Computed values

Task: estimate the HSE06 result for CaO2 (C2/c).
Answer: theoretical minimum direct energy gap 5.33 eV

Q: What does r²SCANh give for Sr3Bi2Al2O3 (P-62c)?
A: The theoretical minimum direct energy gap is 2.10 eV, the theoretical band gap in the presence of spin-orbit coupling is 1.63 eV, the mass per unit volume is 5.22 g/cc and the energy relative to competing phases is 45 meV per atom.

Task: estimate the HSE06 result for GaSb2 (R3m).
Answer: theoretical minimum direct energy gap 0.52 eV

Task: estimate the HSE06 result for ordered In0.5Al0.5BO3 (R-3).
Answer: theoretical minimum direct energy gap 6.06 eV

Task: estimate the HSE06 result for Hf5Ir2Cu3AlSn4 (P1).
Answer: theoretical minimum direct energy gap 0.65 eV and theoretical band gap in the presence of spin-orbit coupling 0.37 eV

Q: What does HSE06 give for SiS2 (Pn-3m)?
A: The theoretical minimum direct energy gap is 4.05 eV, the mass per unit volume is 1.09 g/cc and the energy relative to competing phases is 43 meV per atom.
In the lab, SiS2 (orthorhombic, Ibam) shows a density of 2.04 g/cm³.

Task: estimate the r²SCAN+rVV10 result for Ba3NiP2 (Pnma).
Answer: theoretical minimum direct energy gap 0.20 eV

Task: estimate the HSE06 result for SrGeOSe2 (P212121).
Answer: theoretical minimum direct energy gap 3.73 eV
In experiments on it, the band gap is 3.16 eV (orthorhombic).

Q: What does r²SCAN+U+rVV10 give for CrRhCl6 (R3)?
A: The theoretical minimum direct energy gap is 2.14 eV.

Q: What does r²SCAN+rVV10 give for MnCl2 (P-3m1)?
A: The theoretical minimum direct energy gap is 3.33 eV.

Q: What does HSE06 give for LiYMo6S8 (P-1)?
A: The theoretical minimum direct energy gap is 1.56 eV and the theoretical band gap in the presence of spin-orbit coupling is 1.34 eV.

Task: estimate the HSE06 result for SrPbPt2O6 (P21/m).
Answer: theoretical minimum direct energy gap 3.34 eV